A two-dimensional structure of GeP (C2/m, monoclinic) (1 layer thick) was studied in PBE+D3, where its CBM depth below vacuum equals 4.17 eV.
Within GGA-PBE, a (10$\bar{1}$0) slab of TiHf$_{2}$C$_{3}$ (P$\bar{3}$m1, trigonal) (11.1 Å thick film) is found to have a N(E) within ~0.2 eV of E$_{F}$ of 0.446 states/eV per atom.